Simulation summary

compound & symmetry & case & theory & remark & result & expt. \\
\hline
Be12Pt & I4/mmm & neutral C interstitial, 52-atom cell & DFT-LDA & - & density of states within about 0.4 eV of the Fermi energy 0.160 states/eV per atom & - \\
GeSb$_2$S$_2$Te$_2$ & R3m & - & SevenNet-0 (machine-learned potential) & doubtful: it includes the strain energy of another functional's geometry & E$_{form}$ -0.16 eV/atom & - \\
SnGeSe2 & Pmc21 & sheet, 3 layers & DFT-LDA & doubtful & ionisation energy 5.14 eV & - \\
rock-salt silver monochloride(1 1 0) & Fm-3m & film 21.2 angstroms in thickness & PW91 & - & calculated direct band gap 0.975 eV & bulk AgCl (Fm-3m): smallest direct gap = 5.15 eV \\
BiSbI$_6$ & R3 & - & PBE+D3(BJ) & - & calculated energy band gap 2.13 eV & - \\
BiSc3Se2Te3S & - & neutral Se vacancy (next to 2 Bi and 4 Sc) in a sheet, 20-atom cell & DFT-LDA & doubtful & electron affinity χ 5.10 eV & - \\
MnP & Pnma & (100) surface, 7.7 Å film & DFT (PBEsol) & - & net spin moment 0.84 μB per atom & - \\
FeNiB$_2$(1 0 0) & Pmn2$_1$ & film 7.7 angstroms in thickness & DFT (PBEsol) & doubtful & average nearest-neighbor distance ⟨d$_{NN}$⟩ 1.932 Å; slab thickness between the outermost nuclei 6.168 Å; minimum atomic pair distance r$_{min}$ 1.797 Å & - \\
Ge$_2$SiC(11-20) & R3m & film 3.5 angstroms in thickness & DFT (PBE) & - & ionisation energy 4.84 eV & - \\
PbCl2-type thorium disulphide & Pnma & - & DFT (PBEsol) & - & E$_{form}$ -2.08 eV/atom & formation enthalpy = -2.164 eV/atom (298 K) \\
InSn & Cmme & (010) surface, 4.6 Å film & DFT (PBE) & - & E$_{surf}$ 0.38 J/m^2 & - \\
Bi4Se3Te3 & Cm & Si substituting for Bi (site 3 of 4), 1 in 12 & rVV10 & - & a 7.479 Å; b 4.317 Å; lattice parameter c 20.23 Å; mean dopant-site bond length (CN = 6) 2.986 Å; change in cell volume per atom -1.601 % & - \\
RuCoAl$_2$(1 1 0) & P4/mmm & film 4.1 angstroms in thickness & r2SCAN meta-GGA & - & net spin moment 0.36 μB per atom & - \\
fcc copper & - & W substitutional, 1 in every 27 substituted & DFT (PBEsol) & - & density of states within about 0.4 eV of the Fermi energy 0.477 states/eV per atom & - \\
PtPdCo2Si3Ge & Pm & - & MACE-MPA-0 (machine-learned potential) & - & bulk modulus K 169 GPa & - \\
SnSiO$_4$ & Cmmm & neutral Si-on-Sn antisite, 24-atom host supercell, chemical potentials taken from the elemental phases & MS2 & doubtful: it includes the strain energy of another functional's geometry & E$_{form}$ -2.12 eV & - \\
ZrNbO$_4$ & P-4m2 & neutral Nb-site vacancy, supercell of 24 atoms & DFT-LDA & - & density of states within about 0.4 eV of the Fermi energy 0.248 states/eV per atom & - \\
Ga2AlAs3 & Cm & neutral As vacancy (next to 1 Al and 3 Ga), 30-atom cell, from the pure elements & rSCAN & doubtful: it includes the strain energy of another functional's geometry & E$_{form}$ 3.98 eV & - \\
C14 HfAl$_2$(10-10) & P6$_3$/mmc & film 9.0 angstroms in thickness & DFT-LDA & - & density of states within about 0.2 eV of the Fermi energy 0.499 states/eV per atom & - \\
Ni3Sn-type ZrNi$_3$ & - & - & BLYP & - & density of states within about 0.4 eV of the Fermi energy 0.355 states/eV per atom & - \\
Cd$_2$SeTe(11-20) & P3m1 & film 6.7 angstroms in thickness & DFT (PBEsol) & - & electron affinity χ 3.91 eV & - \\
NbW$_2$Mo & C2/m & neutral W-site vacancy, supercell of 32 atoms & DFT (PBE) & - & density of states within about 0.4 eV of the Fermi energy 0.612 states/eV per atom & - \\
TiMoRe$_2$(1 1 0) & Fm-3m & film 6.6 angstroms in thickness & DFT (PBEsol) & - & density of states within about 0.2 eV of the Fermi energy 1.108 states/eV per atom & - \\
Mg3P2 & Ia-3 & Ge substituting for P (site 1 of 2), 1 in 16 & revTPSS & - & total magnetization of the cell 1 μ_B; maximum spin magnetic moment on a single atom 0.245 μ_B & - \\
Ta3CN2 & Imm2 & (010) surface, 9.0 Å film & DFT (PBE) & doubtful: it includes the strain energy of another functional's geometry & E$_{surf}$ 3.52 J/m^2 & - \\
PdSn$_4$(0 0 1) & Ccce & film 9.8 angstroms in thickness & DFT-LDA & - & work function Φ 4.35 eV & - \\
AlInGaAs$_3$ & P1 & - & DFT (PBEsol) & - & volume per atom 24.4 Å3/atom & - \\
palladium thiophosphate (Pd$_3$P$_2$S$_8$) & P-3m1 & freestanding sheet, number of layers: 3 & r2SCAN meta-GGA & - & effective mass of electrons 1.91 m_e & - \\
W3Cr2MoN6 & R3 & - & DFT (PBEsol) & - & calculated density 12.43 g cm⁻³; average nearest-neighbor distance ⟨d$_{NN}$⟩ 2.101 Å; a 4.831 Å; lattice parameter c 16.57 Å; Mo–neighbour distance averaged over the 6 closest atoms 2.138 Å; Cr–neighbour distance averaged over the 6 closest atoms 2.110 Å & - \\
CuAlCr$_4$S$_8$ & F-43m & neutral C at an interstitial site, supercell of 28 atoms & HSE06 hybrid DFT & - & calculated max. energy gap near E$_F$ 1.182 eV; calculated E$_{gap}$ (HOMO-LUMO) 1.182 eV; total magnetization of the cell 22 μ_B; maximum spin magnetic moment on a single atom 3.123 μ_B & - \\
corundum-type diindium trioxide(0001) & - & film 7.4 angstroms in thickness & DFT (PBE) & - & electron affinity χ 5.01 eV & In2O3 (Ia-3): electron affinity = 4.5 eV \\
Hf2O2STe & P21 & - & MACE-MPA-0 (machine-learned potential) & - & isotropic shear modulus μ (Hill approximation) 36.48 GPa; VRH Young's modulus 98.94 GPa; highest Γ-point phonon frequency of the simulation cell 457.5 cm-1; VRH Poisson's ratio 0.356; longitudinal acoustic velocity (polycrystalline average) 4.245 km/s; polycrystalline shear wave velocity 2.007 km/s & - \\